Calculated properties

r2SCAN predicts that Rh4Pd5Si4 in I4/m has a permittivity at 633 nm (ε1) of -2.5 and a permittivity at 633 nm (ε2) of 19.